When AlEt3 adsorbed on hydroxylated monoclinic HfO2(001), with 7.6 bridging OH per nm² (not dissociated, surface concentration 0.95E14 cm-2) is calculated with HSE06-D3//r2SCAN+rVV10 (remark: not checked against measurements; counts from the monomer, though the vapour can be largely dimers), the adsorbate binding energy E_b (more negative = stronger binding) is -2.10 eV.
When the reaction TiCp2* → Ti(cyclo[CCHCHCHCH])(Cp)* + H* on Si/Ti-terminated C54-TiSi2(131) (axes a < b < c) is calculated with RPBE//rev-vdW-DF2 (remark: this method puts whole depositions too far uphill; an adsorbate's ring lies on the surface, and has nearly left its metal), the reaction energy for separately adsorbed reactants and products is 0.04 eV.